{"compound": "Ca4Nb2O9", "space_group": "P21/c", "system": "(101) surface", "method": "DFT-r2SCAN", "surface energy σ [J/m2]": 1.0}
{"compound": "Pt8Ag14F", "space_group": "P2/m", "method": "DFT-PBEsol", "net magnetization [μB per atom]": 0.0}
{"compound": "SrVSi2O6", "space_group": "C2/c", "method": "DFT-r2SCAN", "enthalpy of formation [eV per atom]": -3.0}
{"compound": "ZnTi2N3", "space_group": "R3m", "method": "DFT-r2SCAN", "mass per unit volume [g/cm^3]": 5.50, "energy above the convex hull of competing phases [meV per atom]": 64, "E_coh [eV per atom]": 5.49, "density of states at the Fermi energy [per eV per atom]": 0.31}
{"compound": "CsNbTeO6", "space_group": "Imma", "method": "DFT-r2SCAN", "net magnetization [μB per atom]": 0.0}
{"compound": "MgCdZnS3", "space_group": "Cc", "method": "r2SCAN+rVV10", "mass per unit volume [g/cm^3]": 3.73, "energy above the convex hull of competing phases [meV per atom]": 22, "E_coh [eV per atom]": 3.46}
{"compound": "Cu6SnO8", "space_group": "Fm-3m", "method": "r2SCAN+U", "modulus of rigidity [GPa]": 42, "modulus of elasticity [GPa]": 114}
{"compound": "NbO", "space_group": "Pm-3m", "method": "DFT-r2SCAN", "elongation of the equilibrium crystal habit": 1, "ECS flatness": 1, "proportion of the equilibrium particle surface occupied by the dominant facet type [%]": 65, "average surface energy of the equilibrium crystal shape [J/m2]": 1.81, "5 nm particle formation energy [eV per atom]": -2.029, "sphericity (Wulff construction)": 0.90}
{"compound": "YIrH6", "space_group": "R-3m", "system": "(01-12) surface plane", "method": "DFT-r2SCAN", "ionization potential [eV]": 6.3}
{"compound": "Zr10NiSnSb4", "space_group": "I422", "method": "DFT-r2SCAN", "remark": "the magnetic order is undecided", "maximum local moment m_max [Bohr magnetons]": 0.23, "μ0M [T]": 0.00, "magnitude of the spin polarisation of the Fermi-level density of states [%]": 0.00, "energy by which FM order is favored over the best competing order [meV per magnetic atom]": -1}
{"compound": "Cu2SiSe2S", "space_group": "Cc", "method": "DFT-HSE06", "net magnetization [μB per atom]": 0.0}
{"compound": "CaTiTeO6", "space_group": "P21/c", "method": "DFT-r2SCAN", "mass per unit volume [g/cm^3]": 4.74, "energy above the convex hull of competing phases [meV per atom]": 44, "E_coh [eV per atom]": 5.30}
{"compound": "AgCdGaTe3", "space_group": "Cm", "method": "HSEsol", "net magnetization [μB per atom]": 0.0}
{"compound": "NaCu4Cd2ZnGa4", "space_group": "P4/mbm", "system": "(101) surface plane", "method": "DFT-r2SCAN", "work function φ [eV]": 4.1}
{"compound": "NaTa3N4", "space_group": "P-3m1", "system": "(01-13) surface plane", "method": "DFT-r2SCAN", "work function φ [eV]": 3.4}
{"compound": "BaFe7Sc15InS32", "space_group": "Cm", "method": "DFT-r2SCAN", "modulus of rigidity [GPa]": 31, "modulus of elasticity [GPa]": 82}
{"compound": "Mg15SnAs8N24", "space_group": "P1", "method": "r2SCANh", "enthalpy of formation [eV per atom]": -0.6}
{"compound": "NaNbSeS", "space_group": "P63mc", "system": "(10-13) surface", "method": "r2SCAN+rVV10", "remark": "may be polar", "surface energy σ [J/m2]": 1.2}
{"compound": "AlHf2SbN2", "space_group": "P63/mmc", "method": "DFT-r2SCAN", "net magnetization [μB per atom]": 0.0}
{"compound": "LiAgAl2S4", "space_group": "I-4", "method": "DFT-HSE06", "calculated smallest valence-to-conduction band separation at the same k-point [eV]": 4.13}
{"compound": "Pb3WN4", "space_group": "I-43m", "method": "DFT-HSE06", "p-type Fermi surface complexity factor calculated with the HSE06 hybrid functional": 6.5, "smallest principal hole effective mass (HSE06) [m_0]": 0.89, "largest principal hole effective mass (HSE06) [m_0]": 0.89, "minimum same-k energy spacing between the topmost valence band and the next near the valence band maximum in HSE06 [eV]": 0.38, "assured Nv*K* for holes (HSE06)": 6.5, "assured m*_DOS,h (HSE06) [m_0]": 3.11}
{"compound": "Ir4SnSb3", "space_group": "R3", "system": "(10-11) surface", "method": "RPBE", "H adsorption energy (RPBE) [eV]": -0.51, "S adsorption energy (RPBE) [eV]": -0.41, "RPBE adsorption energy difference E_ads(H) − E_ads(S) [eV]": -0.10}
{"compound": "Ta3V2Si3B", "space_group": "P63/mcm", "method": "DFT (LDA)", "B0 [GPa]": 242}
{"compound": "K2Zn3H8", "space_group": "P21/c", "method": "DD-r2SCANH with spin-orbit coupling", "DD-r²SCANH direct–fundamental gap difference Eg,dir − Eg [eV]": 0.00}